Simulation summary

With PBE+D3, we obtain for the copper aluminum indium oxide Cu₃AlIn₂O₆ in C2/m (remark: doubtful: it includes the strain energy of another functional's geometry) an energy of mixing from CuInO2 and CuAlO2 in the R-3m structure of 31.74 meV/atom.